Relaxed structures from a DFT study of an extra B atom in amorphous Ta4N5

They can include metastable forms, forms that only their symmetry keeps from distorting, and reference structures, such as a clean host or a free molecule. Many lattices were held, and may come from another functional. Learned potentials proposed many of the starting structures, and made any amorphous part.

A cell of the glass with one added B atom (1 B, 65 N and 52 Ta atoms), relaxed in r2SCAN:
118
Lattice="10.8983 -0.045 0.0814 -0.0471 11.2938 0.0448 0.0775 0.0437 11.3738" pbc="T T T"
Ta 0.313 5.059 0.032
Ta 1.38 0.151 0.19
N 7.69 1.232 0.157
N 4.428 7.294 0.179
N 10.544 9.816 0.185
Ta 6.084 2.8 0.334
N 7.78 9.583 0.285
Ta 1.009 8.075 0.465
Ta 6.183 11.112 0.628
N 4.715 4.358 0.748
N 4.672 1.362 0.843
Ta 3.141 2.933 0.833
Ta 8.504 5.686 0.759
N 10.266 6.792 0.78
Ta 9.2 -0.003 0.914
Ta 6.547 8.022 0.917
N 4.949 9.511 1.113
N 2.233 9.71 1.155
N 9.741 3.878 1.349
N 1.426 4.071 1.521
Ta 9.199 8.465 1.597
N 2.119 1.289 1.811
Ta 0.207 2.258 1.871
Ta 3.699 11.066 1.96
N 1.911 7.296 2.088
Ta 3.881 8.016 2.105
N 7.21 5.124 2.192
N 9.195 1.538 2.428
N 6.447 2.672 2.472
N 8.746 10.3 2.606
Ta 5.346 4.503 2.799
Ta 8.376 3.446 2.859
N 4.079 6.118 2.913
N 5.832 11.109 2.853
Ta 2.27 5.298 3.048
N 6.041 7.805 3.005
N 3.522 3.414 3.114
Ta 1.514 9.322 3.129
N 9.034 8.023 3.601
Ta 6.966 9.678 3.572
Ta 7.654 6.512 3.683
N 2.679 11.002 3.805
Ta 2.557 1.75 3.85
N 0.447 1.881 3.883
Ta 9.553 0.29 4.009
Ta 6.391 1.388 3.979
N 9.093 4.952 4.018
N 3.079 8.325 4.138
N 10.765 9.885 4.273
N 0.943 6.007 4.386
B 10.107 8.542 4.421
N 5.942 5.325 4.64
N 8.1 2.428 4.699
Ta 4.651 7.018 4.804
N 4.652 1.462 4.936
N 7.726 11.044 4.911
Ta 4.356 3.68 5.228
N 5.51 8.975 5.225
Ta 3.679 10.013 5.217
Ta 10.044 5.758 5.499
Ta 1.815 7.561 5.553
N 2.448 2.812 5.706
N 8.102 6.725 5.737
N 10.517 7.9 5.705
Ta 1.993 4.834 5.86
N 10.246 0.425 6.031
Ta 0.548 2.243 5.984
N 10.874 4.06 6.266
N 2.071 9.508 6.386
Ta 0.095 9.936 6.389
Ta 7.665 2.687 6.591
Ta 6.716 5.468 6.559
N 5.745 3.406 6.81
Ta 4.872 1.267 6.962
N 4.28 10.61 7.121
Ta 8.424 11.134 7.103
N 6.766 0.858 7.231
Ta 8.913 7.984 7.192
N 2.025 6.367 7.323
Ta 5.429 8.905 7.285
N 7.353 9.373 7.429
N 8.27 4.46 7.46
Ta 4.078 6.341 7.689
N 10.023 6.185 7.835
N 8.945 1.903 7.938
N 0.739 2.293 8.039
Ta 10.086 3.919 8.291
N 0.531 10.78 8.297
N 3.776 2.083 8.393
N 6.057 5.628 8.492
Ta 2.314 9.589 8.451
N 3.902 8.223 8.741
Ta 5.367 3.573 8.837
Ta 0.805 6.645 8.761
N 3.633 4.68 9.048
Ta 8.148 6.055 9.096
Ta 10.352 1.141 9.195
Ta 2.281 3.148 9.215
N 8.716 10.951 9.242
Ta 7.225 1.191 9.346
N 0.83 4.654 9.294
N 8.894 8.001 9.314
Ta 10.273 9.488 9.478
Ta 7.247 9.383 9.609
N 1.13 8.471 9.679
Ta 5.629 7.156 9.799
N 7.128 3.254 9.916
N 2.853 10.763 9.89
N 5.764 10.885 9.86
Ta 4.249 1.017 10.227
N 9.377 4.841 10.298
Ta 4.392 9.413 10.535
N 2.283 1.877 10.694
N 1.841 6.427 10.838
Ta 3.611 5.53 10.856
Ta 8.991 2.927 10.971
N 7.165 6.445 10.991
N 10.619 1.468 11.27

A cell of the glass after its guest was taken out (65 N and 52 Ta atoms), relaxed in r2SCAN:
117
Lattice="10.8983 -0.045 0.0814 -0.0471 11.2938 0.0448 0.0775 0.0437 11.3738" pbc="T T T"
Ta 0.297 5.061 0.062
Ta 1.438 0.144 0.184
N 7.685 1.239 0.16
N 4.418 7.271 0.17
N 7.834 9.561 0.25
N 10.607 9.834 0.253
Ta 6.103 2.803 0.358
Ta 1.004 8.051 0.508
N 4.722 4.349 0.739
Ta 6.227 11.087 0.66
N 4.708 1.354 0.845
Ta 3.158 2.923 0.842
Ta 8.503 5.692 0.758
N 10.229 6.835 0.799
Ta 9.198 0.008 0.895
Ta 6.529 8.039 0.889
N 4.951 9.507 1.068
N 2.267 9.674 1.183
N 9.755 3.913 1.367
N 1.441 4.07 1.518
Ta 9.14 8.486 1.743
N 2.114 1.273 1.814
Ta 0.217 2.3 1.836
Ta 3.732 11.053 1.949
N 1.855 7.284 2.128
Ta 3.871 8.02 2.072
N 7.193 5.099 2.164
N 9.208 1.58 2.402
N 6.445 2.677 2.497
N 8.714 10.389 2.579
Ta 5.325 4.511 2.782
N 5.907 11.092 2.813
Ta 8.365 3.442 2.856
N 4.032 6.107 2.903
N 5.944 7.789 2.918
N 3.529 3.401 3.111
Ta 2.235 5.317 3.064
Ta 1.529 9.364 3.196
N 8.602 8.167 3.626
Ta 7.608 6.45 3.693
Ta 7.047 9.528 3.663
Ta 2.565 1.761 3.836
N 2.768 11.021 3.798
N 0.458 1.929 3.862
Ta 9.584 0.353 3.994
Ta 6.408 1.307 3.961
N 9.131 5.033 3.971
N 3.11 8.326 4.133
N 10.863 10.123 4.11
N 0.965 6.112 4.436
N 5.941 5.321 4.634
N 8.084 2.492 4.689
Ta 4.643 7.009 4.788
N 4.683 1.473 4.928
N 7.728 11.088 4.896
Ta 4.349 3.691 5.234
N 5.572 8.914 5.21
Ta 3.758 9.998 5.19
Ta 10.081 5.806 5.484
Ta 1.875 7.618 5.618
N 2.452 2.805 5.699
Ta 1.993 4.822 5.839
N 8.115 6.664 5.762
N 10.239 0.468 6.008
Ta 0.53 2.259 5.973
Ta 0.144 9.877 6.001
N 10.622 7.898 6.108
N 10.859 4.085 6.263
N 2.116 9.584 6.421
Ta 7.681 2.696 6.592
Ta 6.697 5.437 6.588
N 5.754 3.397 6.801
Ta 4.91 1.243 6.947
Ta 8.847 7.939 7.129
N 4.388 10.595 7.075
Ta 8.478 11.143 7.079
N 6.807 0.862 7.226
N 2.02 6.354 7.31
Ta 5.43 8.856 7.284
N 7.346 9.403 7.381
N 8.253 4.445 7.505
Ta 4.064 6.314 7.699
N 8.957 1.908 7.941
N 10.005 6.159 7.915
N 0.744 2.265 8.03
Ta 10.057 3.896 8.309
N 0.411 10.667 8.343
N 3.801 2.047 8.383
N 6.038 5.606 8.511
Ta 2.192 9.597 8.481
N 3.853 8.225 8.747
Ta 5.377 3.558 8.841
Ta 0.825 6.511 8.78
N 3.623 4.653 9.045
Ta 8.134 6.048 9.111
Ta 10.348 1.123 9.204
Ta 2.3 3.099 9.194
N 8.885 8.032 9.243
N 8.696 10.951 9.202
Ta 7.232 1.201 9.337
N 0.838 4.588 9.342
Ta 7.234 9.381 9.548
N 0.969 8.381 9.572
Ta 10.205 9.522 9.682
Ta 5.609 7.154 9.789
N 7.137 3.262 9.932
N 2.817 10.773 9.867
N 5.771 10.895 9.872
Ta 4.263 1.006 10.238
N 9.377 4.841 10.308
Ta 4.388 9.43 10.491
N 2.306 1.879 10.702
N 1.836 6.432 10.849
Ta 3.597 5.508 10.852
Ta 9.004 2.922 10.982
N 7.177 6.473 10.986
N 10.645 1.473 11.282

A cell of the glass with one added B atom (1 B, 65 N and 52 Ta atoms), relaxed in r2SCAN:
118
Lattice="11.1636 0.2478 0.2012 0.2435 11.2191 0.0495 0.196 0.0477 11.1104" pbc="T T T"
Ta 1.349 3.415 0.214
N 5.757 4.302 0.246
N 1.599 8.639 0.161
Ta 11.315 10.515 0.256
N 0.372 1.31 0.384
N 7.843 9.687 0.502
N 2.979 4.676 0.71
N 5.21 6.87 0.705
Ta 3.605 8.326 0.803
N 5.844 1.408 0.856
Ta 4.442 2.889 1.004
N 0.24 5.117 1.025
Ta 7.02 5.745 1.04
N 10.271 8.83 1.08
N 3.699 10.703 1.522
N 8.817 4.764 1.588
Ta 6.425 8.384 1.565
Ta 1.991 0.941 1.738
N 2.31 6.984 1.948
N 0.845 10.564 2.031
N 8.049 0.725 2.096
N 1.492 2.964 2.237
Ta 0.846 8.404 2.17
Ta 10.194 1.045 2.306
Ta 9.985 6.659 2.334
Ta 8.93 9.843 2.281
Ta 1.814 5.03 2.536
N 4.599 8.396 2.688
N 4.088 2.338 2.786
Ta 6.314 1.499 2.89
N 6.702 6.466 2.895
N 7.172 9.316 3.309
N 6.623 3.476 3.368
Ta 3.854 10.149 3.441
Ta 8.534 4.114 3.469
N 9.872 8.335 3.469
N 9.848 2.653 3.616
N 3.605 5.236 3.59
N 5.117 0.166 3.74
Ta 3.339 7.293 3.795
Ta 0.694 2.544 4.007
N 2.16 8.948 4.027
N 10.059 10.987 3.951
Ta 1.173 10.833 4.117
Ta 7.895 7.529 4.151
N 0.857 4.644 4.271
Ta 5.682 5.335 4.342
N 9.325 5.847 4.256
Ta 3.951 1.696 4.714
N 7.317 0.958 4.77
Ta 6.612 10.284 5.089
Ta 10.176 9.378 5.184
Ta 9.188 1.343 5.328
N 0.277 7.518 5.347
N 3.063 11.219 5.272
N 2.229 2.699 5.377
N 4.918 9.232 5.383
Ta 6.459 2.807 5.506
Ta 2.777 4.708 5.458
N 11.274 1.262 5.642
N 4.657 3.83 5.626
N 6.646 6.58 5.679
N 8.221 9.039 5.672
N 8.565 3.265 5.778
Ta 10.922 5.99 5.8
N 3.031 6.914 5.942
Ta 8.177 5.272 6.106
Ta 1.697 8.619 6.286
Ta 4.946 7.548 6.36
N 5.022 1.365 6.505
Ta 1.747 1.146 6.7
N 1.179 5.093 6.886
Ta 4.191 10.499 7.095
N 9.461 6.507 7.288
N 10.634 9.581 7.264
Ta 8.512 10.076 7.365
N 6.423 10.314 7.397
N 8.647 0.862 7.463
N 1.923 10.353 7.46
Ta 4.31 3.366 7.657
Ta 8.767 2.952 7.855
Ta 6.433 1.124 7.965
N 7.447 4.671 7.958
Ta 2.764 6.023 8.039
N 2.67 2.354 8.148
N 1.465 7.724 8.115
N 0.381 1.543 8.341
Ta 0.996 3.659 8.353
Ta 10.552 7.8 8.367
Ta 7.749 6.68 8.529
N 6 7.688 8.514
Ta 11.036 11.124 8.495
B 4.526 7.812 8.556
N 4.528 5.009 8.748
N 10.134 4.006 9.042
N 8.676 8.663 8.98
N 5.384 2.409 9.146
N 3.827 10.858 9.228
Ta 2.331 9.291 9.295
Ta 6.75 3.702 9.569
Ta 1.998 1.072 9.71
N 1.697 4.942 9.662
N 3.659 7.601 9.705
Ta 6.793 9.349 9.7
N 6.788 11.338 9.83
N 8.256 2.502 10.109
N 9.957 11.318 10.15
N 10.849 6.977 10.184
Ta 10.321 2.251 10.273
N 8.203 5.96 10.331
Ta 4.433 5.747 10.642
Ta 4.594 0.16 10.889
Ta 10.108 5.149 10.882
Ta 9.061 7.941 10.989
N 3.236 1.931 11.122
Ta 1.71 6.504 11.091
Ta 7.995 0.64 11.211
N 5.48 9.389 11.169

A cell of the glass after its guest was taken out (65 N and 52 Ta atoms), relaxed in r2SCAN:
117
Lattice="11.1636 0.2478 0.2012 0.2435 11.2191 0.0495 0.196 0.0477 11.1104" pbc="T T T"
Ta 1.353 3.401 0.189
N 5.804 4.288 0.233
N 1.565 8.692 0.191
Ta 11.295 10.519 0.255
N 0.356 1.319 0.381
N 7.831 9.676 0.542
N 3.013 4.708 0.657
N 5.205 6.863 0.7
N 5.844 1.398 0.843
Ta 3.581 8.364 0.793
Ta 4.465 2.873 0.966
N 0.255 5.08 1.039
Ta 7.043 5.728 1.058
N 10.252 8.834 1.085
N 3.706 10.686 1.512
N 8.841 4.782 1.627
Ta 6.411 8.39 1.563
Ta 1.978 0.916 1.71
N 2.33 6.994 1.888
N 0.832 10.57 2.03
N 8.052 0.757 2.079
N 1.569 2.962 2.223
Ta 0.836 8.415 2.187
Ta 10.189 1.04 2.308
Ta 9.977 6.68 2.329
Ta 8.946 9.849 2.311
Ta 1.835 5.044 2.504
N 4.597 8.409 2.693
N 4.198 2.452 2.791
Ta 6.336 1.542 2.901
N 6.674 6.499 2.866
N 7.162 9.334 3.307
N 6.686 3.546 3.379
Ta 8.594 4.13 3.531
N 9.894 8.352 3.475
Ta 3.857 10.18 3.465
N 9.88 2.64 3.615
N 5.123 0.217 3.718
N 3.62 5.355 3.679
Ta 3.275 7.37 3.732
Ta 0.722 2.571 3.973
N 2.135 8.974 4.04
N 10.061 10.995 3.971
Ta 7.846 7.529 4.136
Ta 1.168 10.837 4.111
N 0.837 4.667 4.23
Ta 5.716 5.181 4.297
N 9.307 5.895 4.289
N 7.345 1 4.739
Ta 3.991 1.743 4.713
Ta 6.638 10.307 5.083
Ta 10.206 9.367 5.201
Ta 9.2 1.372 5.328
N 0.349 7.524 5.332
N 4.956 9.268 5.304
N 3.074 11.26 5.268
N 0.125 1.036 5.421
N 2.229 2.706 5.367
Ta 2.731 4.689 5.469
Ta 6.498 2.821 5.566
N 4.64 3.832 5.632
N 6.459 6.638 5.575
N 8.236 9.066 5.665
N 8.63 3.352 5.771
Ta 10.915 6.036 5.776
N 3.281 6.895 6.034
Ta 8.06 5.347 6.097
Ta 1.833 8.587 6.343
N 5.049 1.367 6.492
Ta 1.741 1.134 6.659
Ta 4.938 7.847 6.708
N 1.146 5.06 6.853
Ta 4.143 10.44 7.09
N 9.451 6.522 7.256
N 10.613 9.558 7.277
Ta 8.519 10.083 7.377
N 6.416 10.276 7.386
N 8.647 0.866 7.463
N 1.917 10.348 7.46
Ta 4.313 3.327 7.638
Ta 8.755 2.941 7.841
Ta 6.431 1.113 7.97
N 7.418 4.659 7.953
N 2.674 2.306 8.137
Ta 2.7 5.901 8.094
N 1.428 7.657 8.07
N 0.371 1.52 8.316
Ta 0.982 3.614 8.334
Ta 10.522 7.801 8.392
N 6.06 7.652 8.466
Ta 11.045 11.093 8.502
Ta 7.764 6.657 8.551
N 4.497 5.021 8.68
N 10.127 4.018 9.029
N 8.643 8.679 8.999
N 5.37 2.399 9.155
N 3.821 10.771 9.233
Ta 2.337 9.182 9.311
Ta 6.773 3.662 9.568
Ta 6.689 9.253 9.581
Ta 1.993 1.026 9.681
N 1.674 4.9 9.667
N 6.771 11.289 9.815
N 3.351 7.319 9.927
N 8.272 2.481 10.12
N 9.945 11.299 10.139
N 10.86 6.988 10.217
Ta 10.327 2.244 10.255
N 8.234 5.952 10.37
Ta 4.479 5.747 10.608
Ta 10.121 5.138 10.901
Ta 4.861 11.349 10.913
Ta 9.029 7.948 11.002
N 3.23 1.898 11.108
Ta 1.647 6.585 11.096
Ta 7.987 0.591 11.202
N 5.482 9.361 11.154

A cell of the glass with one added B atom (1 B, 65 N and 52 Ta atoms), relaxed in r2SCAN:
118
Lattice="11.1636 0.2478 0.2012 0.2435 11.2191 0.0495 0.196 0.0477 11.1104" pbc="T T T"
Ta 7.869 0.849 0.156
N 5.831 4.259 0.212
N 1.611 8.754 0.176
Ta 1.366 3.416 0.257
Ta 11.327 10.601 0.32
N 0.394 1.336 0.427
N 5.395 6.947 0.549
N 3.062 4.707 0.648
N 7.792 9.558 0.646
N 5.871 1.428 0.846
Ta 3.695 8.458 0.759
Ta 7.131 5.69 0.939
Ta 4.425 2.925 0.992
N 0.346 5.252 1.015
N 10.321 8.846 1.182
N 3.761 10.716 1.423
N 8.952 4.822 1.52
Ta 2.039 0.966 1.75
N 2.459 7.044 1.756
Ta 6.535 8.192 1.813
N 0.889 10.585 2.077
N 8.083 0.767 2.157
N 1.449 3.037 2.221
Ta 0.999 8.423 2.183
Ta 10.21 1.048 2.347
Ta 10.059 6.728 2.333
Ta 8.994 9.865 2.406
Ta 1.869 5.242 2.556
N 4.628 8.373 2.647
N 4.063 2.336 2.749
Ta 6.326 1.504 2.893
N 6.824 6.308 2.858
Ta 8.585 4.151 3.341
N 6.675 3.452 3.4
Ta 3.871 10.108 3.386
N 7.218 9.356 3.461
N 3.722 5.212 3.551
N 9.924 8.34 3.599
N 5.105 0.164 3.705
N 9.853 2.693 3.651
Ta 3.365 7.227 3.91
Ta 0.735 2.6 3.991
N 2.151 8.906 4.021
N 10.071 10.991 4.033
Ta 1.206 10.861 4.141
N 0.861 4.648 4.243
N 9.354 5.811 4.239
Ta 7.923 7.55 4.167
Ta 5.722 5.286 4.295
Ta 3.926 1.69 4.666
N 7.328 0.974 4.779
Ta 6.598 10.36 5.154
N 3.02 11.207 5.238
Ta 9.203 1.415 5.349
N 4.886 9.254 5.306
Ta 10.124 9.422 5.284
N 2.255 2.693 5.397
Ta 2.781 4.71 5.441
Ta 6.473 2.79 5.547
N 11.254 1.3 5.637
N 4.676 3.831 5.608
N 6.702 6.535 5.619
Ta 10.911 5.988 5.728
N 8.571 3.24 5.881
N 11.343 7.85 5.917
N 8.193 9.156 5.85
N 3.157 6.91 6.023
Ta 8.24 5.228 6.124
Ta 5.068 7.572 6.262
Ta 1.796 8.655 6.275
N 5.016 1.36 6.469
Ta 1.687 1.155 6.695
N 1.169 5.036 6.835
Ta 4.17 10.609 6.988
N 9.458 6.452 7.305
N 10.38 9.698 7.364
N 6.248 10.279 7.398
N 8.586 0.777 7.523
N 1.819 10.363 7.464
Ta 4.282 3.28 7.595
Ta 8.26 9.985 7.697
Ta 6.344 1.067 8.024
Ta 8.677 2.879 7.969
N 7.511 4.69 8.002
Ta 2.729 5.865 8.073
N 1.52 7.68 8.053
N 2.624 2.306 8.151
N 5.957 7.427 8.172
Ta 10.63 7.839 8.151
N 0.347 1.544 8.338
Ta 0.958 3.642 8.307
Ta 7.75 6.664 8.518
Ta 10.889 11.193 8.544
N 4.521 4.881 8.748
N 8.714 8.491 9.035
N 10.13 4.012 9.06
Ta 4.955 8.855 9.116
N 3.847 10.777 9.13
N 5.211 2.081 9.304
Ta 2.254 9.239 9.286
Ta 6.483 3.672 9.38
Ta 2.006 1.049 9.702
N 1.544 4.941 9.667
N 3.504 7.452 9.85
N 7.086 11.093 9.864
N 10.95 7.163 10.139
N 8.22 2.59 10.177
Ta 10.326 2.315 10.326
N 8.381 6.12 10.347
N 9.943 11.362 10.255
Ta 4.595 5.696 10.625
Ta 4.672 0.331 10.793
Ta 10.328 5.295 10.778
B 6.949 10.006 10.798
Ta 1.775 6.643 10.948
Ta 9.193 8.002 10.98
N 5.622 9.504 11.038
N 3.202 1.948 11.127

A cell of the glass after its guest was taken out (65 N and 52 Ta atoms), relaxed in r2SCAN:
117
Lattice="11.1636 0.2478 0.2012 0.2435 11.2191 0.0495 0.196 0.0477 11.1104" pbc="T T T"
Ta 1.365 3.4 0.242
N 5.848 4.329 0.239
N 1.577 8.735 0.183
Ta 11.341 10.579 0.319
N 0.398 1.324 0.421
N 3.05 4.678 0.641
N 5.319 6.939 0.621
N 7.903 9.621 0.659
N 5.87 1.434 0.847
Ta 3.596 8.444 0.83
Ta 4.435 2.921 0.988
N 0.325 5.213 1
Ta 7.106 5.812 1.011
N 10.326 8.811 1.179
N 8.912 4.827 1.543
N 3.749 10.695 1.483
Ta 6.424 8.471 1.553
Ta 2.052 0.954 1.741
N 2.405 7 1.795
N 8.062 0.696 2.112
N 0.897 10.57 2.079
N 1.457 3.017 2.214
Ta 0.955 8.407 2.202
Ta 10.056 6.689 2.335
Ta 10.229 1.031 2.358
Ta 9.027 9.831 2.397
Ta 1.834 5.19 2.55
N 4.062 2.327 2.745
N 4.594 8.388 2.676
Ta 6.341 1.498 2.88
N 6.769 6.436 2.875
N 6.647 3.463 3.362
Ta 8.563 4.135 3.376
N 7.198 9.264 3.354
Ta 3.858 10.115 3.433
N 9.855 2.679 3.625
N 3.678 5.218 3.559
N 9.944 8.304 3.59
N 5.12 0.158 3.706
Ta 3.352 7.233 3.895
Ta 0.734 2.564 3.985
N 10.077 10.99 4.027
N 2.149 8.901 4.062
Ta 1.189 10.85 4.15
N 0.841 4.62 4.24
N 9.338 5.82 4.239
Ta 7.927 7.512 4.171
Ta 5.706 5.312 4.313
Ta 3.938 1.683 4.684
N 7.313 0.958 4.795
Ta 6.633 10.318 5.086
Ta 9.203 1.415 5.33
Ta 10.156 9.397 5.256
N 3.041 11.198 5.273
N 2.252 2.69 5.38
Ta 2.765 4.706 5.436
N 4.913 9.252 5.355
Ta 6.456 2.794 5.517
N 4.669 3.87 5.632
N 6.686 6.561 5.631
N 11.247 1.285 5.668
Ta 10.91 5.962 5.734
N 8.559 3.251 5.806
N 8.218 9.074 5.781
N 11.353 7.821 5.919
N 3.129 6.923 6.028
Ta 8.202 5.223 6.111
Ta 5.039 7.567 6.307
Ta 1.77 8.69 6.286
N 5.01 1.427 6.52
Ta 1.705 1.151 6.692
N 1.145 5.036 6.833
Ta 4.258 10.629 7.019
N 9.449 6.449 7.287
N 10.453 9.693 7.333
N 6.346 10.355 7.301
N 8.613 0.756 7.503
N 1.84 10.385 7.502
Ta 4.293 3.352 7.644
Ta 8.303 9.959 7.595
Ta 8.764 2.859 7.883
Ta 6.435 1.092 8.034
N 7.473 4.642 7.983
N 2.666 2.341 8.133
Ta 2.674 5.903 8.056
N 1.51 7.719 8.078
N 6.003 7.485 8.197
Ta 10.622 7.829 8.157
N 0.379 1.548 8.347
Ta 0.964 3.634 8.329
Ta 7.769 6.671 8.504
Ta 10.929 11.18 8.527
N 4.421 5.041 8.72
N 8.722 8.511 8.992
N 10.113 3.994 9.079
N 5.374 2.442 9.172
Ta 5.012 8.851 9.228
N 3.926 10.773 9.177
Ta 2.279 9.252 9.297
Ta 6.814 3.65 9.595
Ta 2.026 1.058 9.694
N 1.511 4.96 9.668
N 6.836 11.285 9.826
N 3.51 7.478 9.886
N 10.906 7.147 10.139
N 8.279 2.449 10.157
N 9.954 11.3 10.245
Ta 10.345 2.269 10.305
N 8.318 6.108 10.343
Ta 4.548 5.724 10.636
Ta 10.297 5.278 10.781
Ta 4.776 0.174 10.861
Ta 1.733 6.637 10.959
Ta 9.132 8.05 10.973
N 3.268 1.91 11.102
N 5.532 9.42 11.141
Ta 7.951 0.568 11.2

A cell of the glass after its guest was taken out (65 N and 52 Ta atoms), relaxed in r2SCAN:
117
Lattice="11.1636 0.2478 0.2012 0.2435 11.2191 0.0495 0.196 0.0477 11.1104" pbc="T T T"
N 5.861 4.303 0.206
N 1.568 8.755 0.179
Ta 1.357 3.407 0.254
Ta 11.333 10.575 0.312
N 0.392 1.343 0.423
N 3.07 4.639 0.638
N 7.857 9.718 0.634
N 5.259 6.868 0.682
N 5.873 1.394 0.826
Ta 3.593 8.394 0.793
Ta 4.46 2.883 0.978
N 0.311 5.166 1.043
Ta 7.1 5.771 1.006
N 10.275 8.868 1.132
N 8.886 4.795 1.548
N 3.729 10.661 1.499
Ta 6.414 8.419 1.555
Ta 2.051 0.954 1.755
N 2.373 7.005 1.77
N 8.069 0.748 2.118
N 0.881 10.584 2.067
N 1.482 3.006 2.231
Ta 0.903 8.41 2.201
Ta 10.222 1.068 2.341
Ta 10.032 6.675 2.32
Ta 8.986 9.851 2.365
Ta 1.876 5.199 2.567
N 4.067 2.304 2.739
N 4.571 8.358 2.663
Ta 6.32 1.492 2.88
N 6.755 6.449 2.875
N 7.177 9.277 3.321
N 6.621 3.478 3.356
Ta 8.552 4.127 3.402
Ta 3.876 10.089 3.44
N 9.926 8.31 3.531
N 9.86 2.681 3.636
N 3.71 5.215 3.558
N 5.111 0.156 3.724
Ta 3.297 7.247 3.905
Ta 0.724 2.573 3.99
N 10.089 10.999 3.981
N 2.148 8.921 4.057
Ta 1.201 10.85 4.128
N 0.84 4.637 4.243
N 9.336 5.83 4.236
Ta 7.923 7.508 4.179
Ta 5.714 5.323 4.321
Ta 3.934 1.685 4.689
N 7.311 0.962 4.758
Ta 6.652 10.286 5.071
Ta 10.189 9.386 5.224
Ta 9.185 1.364 5.34
N 4.963 9.225 5.335
N 3.063 11.201 5.301
N 2.236 2.694 5.386
Ta 2.763 4.708 5.431
Ta 6.457 2.809 5.498
N 11.269 1.268 5.642
N 4.653 3.845 5.618
N 6.643 6.62 5.667
N 8.238 9.027 5.69
N 8.519 3.247 5.769
Ta 10.918 5.935 5.783
N 11.365 7.786 5.838
Ta 8.181 5.242 6.084
N 3.129 6.881 6.063
Ta 1.784 8.642 6.328
Ta 4.981 7.628 6.449
N 5.034 1.391 6.508
Ta 1.717 1.134 6.697
N 1.15 5.056 6.866
Ta 4.176 10.485 7.074
N 9.415 6.499 7.273
N 10.57 9.689 7.299
Ta 8.471 10.085 7.379
N 6.361 10.285 7.394
N 8.622 0.861 7.455
N 1.891 10.374 7.491
Ta 4.273 3.324 7.628
Ta 8.797 2.948 7.858
N 7.43 4.647 7.944
Ta 6.426 1.095 7.983
N 2.633 2.337 8.136
Ta 2.671 5.917 8.096
N 1.455 7.725 8.113
Ta 10.555 7.852 8.213
N 0.332 1.552 8.344
Ta 0.942 3.637 8.331
N 6.012 7.602 8.353
Ta 7.747 6.638 8.51
Ta 11.038 11.129 8.559
N 4.415 5.016 8.696
N 8.595 8.663 8.952
N 5.366 2.423 9.129
N 10.088 3.995 9.105
N 3.841 10.806 9.202
Ta 2.334 9.254 9.297
Ta 6.578 9.203 9.436
Ta 6.785 3.644 9.56
Ta 1.999 1.09 9.723
N 1.435 4.97 9.703
N 6.765 11.249 9.799
N 3.328 7.29 9.995
N 8.247 2.407 10.062
N 10.833 7.186 10.151
N 9.958 11.296 10.209
Ta 10.31 2.248 10.31
N 8.308 6.058 10.333
Ta 4.504 5.724 10.637
Ta 10.292 5.269 10.777
Ta 4.871 11.343 10.913
Ta 1.545 6.668 10.985
Ta 9.04 8.047 10.98
N 3.267 1.909 11.118
N 5.5 9.344 11.119
Ta 7.958 0.598 11.236

A cell of the glass after its guest was taken out (65 N and 52 Ta atoms), relaxed in r2SCAN:
117
Lattice="11.1636 0.2478 0.2012 0.2435 11.2191 0.0495 0.196 0.0477 11.1104" pbc="T T T"
Ta 1.345 3.401 0.233
N 5.817 4.328 0.233
N 1.593 8.688 0.191
Ta 11.339 10.556 0.313
N 0.389 1.315 0.411
N 5.283 6.936 0.643
N 7.912 9.628 0.641
N 3.026 4.652 0.679
N 5.859 1.43 0.843
Ta 3.609 8.407 0.832
Ta 4.418 2.943 0.978
N 0.293 5.187 1.003
Ta 7.071 5.817 0.996
N 10.327 8.794 1.157
N 8.874 4.822 1.529
N 3.741 10.715 1.49
Ta 6.448 8.472 1.559
Ta 2.03 0.951 1.739
N 2.4 6.985 1.899
N 8.056 0.704 2.112
N 0.881 10.566 2.073
N 1.471 2.993 2.228
Ta 0.939 8.405 2.198
Ta 10.035 6.697 2.322
Ta 10.212 1.03 2.353
Ta 9.028 9.827 2.389
Ta 1.8 5.096 2.518
N 4.628 8.421 2.681
N 4.08 2.355 2.752
Ta 6.328 1.507 2.87
N 6.767 6.451 2.867
N 6.645 3.466 3.377
Ta 8.558 4.144 3.365
N 7.211 9.276 3.354
Ta 3.844 10.146 3.429
N 9.848 2.689 3.638
N 3.584 5.27 3.612
N 9.963 8.309 3.574
N 5.118 0.164 3.703
Ta 3.428 7.278 3.845
Ta 0.716 2.555 4.005
N 10.07 10.991 4.03
N 2.155 8.889 4.062
Ta 1.183 10.844 4.148
N 9.356 5.815 4.231
Ta 7.941 7.516 4.163
N 0.886 4.64 4.266
Ta 5.722 5.35 4.333
Ta 3.938 1.683 4.685
N 7.305 0.963 4.787
Ta 6.621 10.325 5.085
Ta 9.19 1.398 5.35
N 4.905 9.231 5.327
Ta 10.172 9.389 5.25
N 3.038 11.201 5.265
N 2.258 2.694 5.389
Ta 6.445 2.808 5.49
Ta 2.766 4.713 5.482
N 4.677 3.905 5.644
N 6.71 6.573 5.638
N 11.248 1.283 5.664
N 8.51 3.222 5.827
Ta 10.912 5.955 5.755
N 8.225 9.083 5.768
N 11.384 7.809 5.893
N 3.146 6.934 6.031
Ta 8.211 5.216 6.097
Ta 5.048 7.568 6.318
Ta 1.784 8.695 6.293
N 5.019 1.454 6.524
Ta 1.707 1.148 6.697
N 1.151 5.053 6.86
Ta 4.258 10.622 7.018
N 9.454 6.457 7.281
N 10.468 9.678 7.325
N 6.353 10.354 7.282
N 8.617 0.761 7.491
N 1.84 10.395 7.515
Ta 4.29 3.347 7.645
Ta 8.318 9.952 7.579
Ta 8.788 2.886 7.889
Ta 6.443 1.071 8.049
N 7.475 4.651 7.97
N 2.657 2.34 8.137
Ta 2.687 5.908 8.087
N 1.524 7.731 8.083
N 6.025 7.518 8.187
Ta 10.635 7.809 8.166
N 0.365 1.543 8.349
Ta 0.969 3.632 8.339
Ta 7.771 6.678 8.485
Ta 10.925 11.17 8.521
N 4.448 5.044 8.709
N 8.731 8.509 8.98
N 10.109 3.992 9.092
N 5.372 2.437 9.173
Ta 5.059 8.902 9.232
N 3.928 10.786 9.187
Ta 2.288 9.258 9.313
Ta 6.79 3.668 9.582
Ta 2.016 1.029 9.69
N 1.57 4.929 9.679
N 3.594 7.553 9.795
N 6.823 11.268 9.815
N 8.248 2.432 10.111
N 10.894 7.088 10.111
N 9.948 11.293 10.232
Ta 10.332 2.257 10.309
N 8.285 6.093 10.325
Ta 4.494 5.767 10.615
Ta 10.248 5.268 10.798
Ta 4.773 0.178 10.874
Ta 1.811 6.566 11.019
Ta 9.132 8.037 10.962
N 3.251 1.903 11.097
Ta 7.957 0.561 11.209
N 5.536 9.427 11.159
